DFT results

Calculations on PaDyN2Se (space group I4mm, tetragonal) with r2SCAN shifted to the HSE06 gap yield a n⊥c (λ = 589 nm) of 3.28 and an index of refraction for c-polarized light (589 nm) of 2.92.
With r2SCAN+rVV10 shifted to the HSE06 gap, we obtain for SnBaRb2Te4 (space group I-42m, tetragonal) a n⊥c (λ = 589 nm) of 2.86 and an index of refraction for c-polarized light (589 nm) of 2.94.
Calculations on Bi2ZnSe4 (space group C2/m) with r2SCAN+rVV10 shifted to the HSE06 gap yield an index of refraction at 589 nm for light polarized 3° from the c-axis of 4.50, a refractive index (589 nm, nearly ⊥ bc plane) of 4.88 and a refractive index n along [010] at λ = 589 nm of 5.29.
Calculations on UMoO5 (space group Pcca) with r2SCAN+U shifted to the HSE06 gap yield a refractive index along the a axis at 589 nm of 2.76, a refractive index n along [010] at λ = 589 nm of 2.49 and an index of refraction for c-polarized light (589 nm) of 2.72.
Calculations on NpLiNa2S4 (space group P2/m, monoclinic) with r2SCAN shifted to the HSE06 gap yield an index of refraction at 589 nm for light polarized 46° from the c-axis of 2.42, a n(589 nm) at 28° from the a axis of 3.17 and a refractive index n along [010] at λ = 589 nm of 4.93.
Calculations on Fe2Ca9N8 (space group C2/m, monoclinic) with r2SCAN shifted to the HSE06 gap yield an index of refraction at 589 nm for light polarized 13° from the c-axis of 2.32, a n(589 nm) at 34° from the a axis of 2.65 and a refractive index at 589 nm in a direction 14° from the b axis of 2.69.
With r2SCAN+rVV10 shifted to the HSE06 gap, we obtain for C16H12O2S2 (space group P21/c, monoclinic) an index of refraction at 589 nm for light polarized 26° from the c-axis of 1.57, a n(589 nm) at 19° from the a axis of 2.25 and a refractive index n along [010] at λ = 589 nm of 2.29.
Calculations on UBi2NaS6 (space group R3, rhombohedral) with r2SCAN+rVV10 shifted to the HSE06 gap yield a n⊥c (λ = 589 nm) of 3.13 and an index of refraction for c-polarized light (589 nm) of 3.07.
With r2SCAN+rVV10 shifted to the HSE06 gap, we obtain for C12H10N4O6 (space group C2/c, monoclinic) a refractive index n along [010] at λ = 589 nm of 1.65, an index of refraction for c-polarized light (589 nm) of 2.05 and a refractive index at 589 nm normal to the bc plane of 2.18.
Calculations on Li2AtBr (space group P3m1, trigonal) with r2SCAN shifted to the HSE06 gap with spin–orbit coupling yield a n⊥c (λ = 589 nm) of 1.89 and an index of refraction for c-polarized light (589 nm) of 1.90.
With r2SCAN+U+rVV10 shifted to the HSE06 gap, we obtain for Co3TeI7 (space group P1, triclinic) a n(589 nm) at 46° from the a axis of 2.39, a n(589 nm) at 44° from the a axis of 2.40 and an index of refraction at 589 nm for light polarized 41° from the c-axis of 2.63.
Calculations on zirconium molybdate (space group Pmn21, orthorhombic) with r2SCAN shifted to the HSE06 gap yield a refractive index along the a axis at 589 nm of 1.96, a refractive index n along [010] at λ = 589 nm of 1.98 and an index of refraction for c-polarized light (589 nm) of 1.98.